Computed values

Crystal & Case & Functional & Remark & Result \\
\hline
AlCl3/RuAl(100) (Al termination, CO precoverage 11.2 nm⁻²) & lateral cell area: 1.07 nm² & RPBE//rev-vdW-DF2 & the same calculation in rev-vdW-DF2 missed its lab check on clean surfaces; it may split as it lands; it binds differently on the clean surface & adsorption energy difference from the bare surface (positive if weaker) 1.82 eV \\
β-Si$_3$N$_4$(0001) with respective NH$_2$ and NH surface densities of 6.0 and 6.0 nm⁻² & reaction N-SiH2(NMe2)* + NH3 → N-SiH2(NH2)* + HNMe2 (co-reactant's ligand exchange; following N-H* + SiH2(NMe2)2 → N-SiH2(NMe2)* + HNMe2; the grafted Si is bonded to one NH of the surface), 1.50 nm² cell & RPBE//r2SCAN+rVV10 & not checked against measurements & energy change on reactant adsorption (adsorbed minus separated) -0.07 eV; ΔE from infinitely separated reactants to infinitely separated products -0.18 eV; pre-desorption reaction energy E$_{rxn}$ (vs. separated reactants) 0.00 eV; volatile by-product desorption energy -0.18 eV \\
W(110) (clean) & band of the symmetric C-H stretch of CH2 bonded to C and S (one mode per cell) at the reacting site after the step EtSH → SEt* + H* (EtSH dissociates at a bond to H), 1.1 nm² cell & r2SCAN+rVV10 & such values missed their lab check in r2SCAN+rVV10; the product may have lower forms & wave number (harmonic) 3041 cm-1; anharmonic frequency (Morse estimate) 2911 cm-1; harmonic vibrational frequency upon H-to-D isotopic substitution 2209 cm-1 \\
hydroxylated anatase TiO$_2$(001) slab with 4.7 terminally bound OH per nm² of surface & surface O atom (bonded to H and Ti, and to Al of the adsorbate; donating an H bond to O; level with the adsorbate-free surface's top heavy atom) beside intact adsorbed AlCl3, coverage 0.78 per nm² & HSE06 ΔSCF on r2SCAN+rVV10 geometries & its lab check passed, but had no case like this; the real surface's full reconstruction is left out & binding energy E$_b$ of the oxygen 1s level with respect to the vacuum level of the surface without adsorbates (calibrated to one measured line) 537.33 eV; O 1s binding energy shift relative to the substrate peak 1.57 eV \\